First-principles data

When the (10-14) surface of LiNbO3-type magnesium titanate (space group R3c, No. 161) is calculated with DFT (r2SCAN), the surface formation energy is 1.49 J/m2.
When IrRhGe₂ (space group Pmn2₁, No. 31) is calculated with DFT (LDA), the calculated VBM–CBM gap is 0.00 eV.
We ran hybrid DFT (HSE06) on Ta₂ScO₅N (space group P2₁/c, No. 14) and found that its calculated VBM–CBM gap is 3.81 eV.
When HfAu₂MgO₄ (space group C2/c, No. 15) is calculated with DFT (r2SCAN), the formation energy from the elements is -2.15 eV atom⁻¹.
We ran DFT (r2SCAN) on the (11-20) surface of Al₂GaGe₂As₃ (space group R3m, No. 160) (remark: on (11−20), with the saddle 0.76 eV below the gas) and found that its r2SCAN E_act for surface dissociation of NH₃ (gas-phase initial state) is 0.00 eV.
We ran TASK on NdB3N4 (space group P-62c) (remark: 4f levels left out) and found that its calculated TASK lowest direct band gap minus fundamental band gap is 0.00 eV.
We ran DFT (r2SCAN) on the (100) surface of MoSnO₄ (space group P2₁3, No. 198) (remark: perhaps lowered by a distortion) and found that its surface formation energy is 0.24 J/m2.
We ran DFT (r2SCAN) on ordered Cd₀.₂₅Zn₀.₇₅InGeN₃ (space group P1, No. 1) and found that its mean atomic volume is 13.0 Å³/atom.
When Sc5Ir2Ga5 (space group Immm) is calculated with DFT (r2SCAN), the G-modulus is 67 GPa and the tensile modulus is 167 GPa.
We ran DFT (r2SCAN) on a neutral La vacancy (V_La) in cubic Laves phase Pt₂La and found that its vacancy-induced change in total magnetic moment is 0.00 μB.
When Sn₂OHCl₂F₃ (space group P1, No. 1) is calculated with hybrid DFT (HSE06), the calculated minimum direct band gap is 4.28 eV.
When the (01-12) surface of IrOsY (space group R-3m, No. 166) is calculated with DFT (r2SCAN), the surface formation energy is 2.26 J/m2.